Calculated properties

When the gas-phase dissociative electron attachment e⁻ + GeHF3 → GeHF2 + F⁻ is calculated with CCSD(T)//ωB97X-D3(BJ) (remark: not checked against measurements), the thermochemical threshold at 0 K is 2.25 eV. We ran PBE0-D3(BJ)//ωB97X-D3(BJ) on dissociative electron attachment to gas-phase VS yielding S⁻ and V (remark: not checked against measurements; a ground state's spin is unsure) and found that its thermochemical threshold at 0 K is 2.64 eV.